## monoclinic FePd4Pt4 (C2/m)
HISS results
density of states within about 0.4 eV of the Fermi level: 0.493 states/eV per atom
spin polarisation near the Fermi level: -57.31 %
largest spin moment on one atom: 3.816 μB

## PuRu (Pm-3m)
LDA results
net magnetic moment: 2.18 μB per atom

## orthorhombic In4Ga3P6As (Imm2), neutral P vacancy (site 3 of 6), calculated in a cell of 28 atoms
PBEsol results
theoretical gap between filled and empty levels: 0.000 eV

## Ba3Sr3Ca (P63/m), (0001) surface, 10.3 Å film
HSE06 results
theoretical band gap: 0.00 eV

## tetragonal LaCu4AsP2 (P4/nmm), neutral P-on-Cu antisite defect, 32-atom host supercell, chemical potentials taken from the elemental phases
r2SCAN results
formation energy: 2.14 eV

## CoCrP2 (Pmc21), (010) surface, 11.5 Å film
PBEsol results
density of states within about 0.2 eV of the Fermi level: 0.867 states/eV per atom
spin polarisation near the Fermi level: -34.55 %
largest spin moment on one atom: 0.503 μB

## (010)-oriented monoclinic Ba3NF3 surface (P21/m), 6.0 Å thick layer
PET-MAD-S 1.6 (machine-learned potential) results
surface energy: 0.57 J/m²

## (110)-oriented tetragonal Zr5FeZn4 surface (P4/mmm), 9.2 Å thick layer
r2SCAN results
net magnetic moment: 0.32 μB per atom

## tetragonal Y3Ru2Au (P4/mmm), Cd substitutional on Au, on 1 of 4 sublattice sites
HISS results
density of states within about 0.4 eV of the Fermi level: 0.422 states/eV per atom

## (11-20)-oriented rhombohedral Ba2SrCa surface (R3m), 6.2 Å thick layer
rev-vdW-DF2 results
theoretical band gap: 0.00 eV

## (100)-oriented tetragonal VNbO4 surface (P-421m), 9.4 Å thick layer
r2SCAN results
surface energy: 1.12 J/m²

## orthorhombic CuGa2AsSe2 (Cmc21)
MACE-MPA-0 (machine-learned potential) results
bulk modulus: 51 GPa

## BaIrNiAs2 (I-4m2), neutral Ni vacancy, 25-atom cell, from the pure elements
vdW-DF-C09 results
remark: doubtful: it includes the strain energy of another functional's geometry
formation energy: 0.59 eV

## tetragonal HfZrInAl (P4mm), neutral In-on-Al antisite defect, calculated in a cell of 32 atoms
r2SCAN results
mean outward shift of the defect site's first shell of neighbours: 0.038 Å
largest shift of a host atom: 0.042 Å

## triclinic Ge2SbAsF10 (P1)
r2SCAN+rVV10 results
hole mass (harmonic mean over directions): 3.517 m_e

## MgGa2SnN4 (I-42m), Nb substituting for Sn, 1 in 4
HSE06 results
remark: doubtful: it includes the strain energy of another functional's geometry
substitution energy: -1.34 eV